formula, space group, functional, result
O5TeTl4, No. 2, DD-r²SCANH with spin-orbit coupling, calculated band gap E_g 2.19 eV
half-Heusler BiLaPd, -, DFT-HSE06, formation enthalpy -1.22 eV atom⁻¹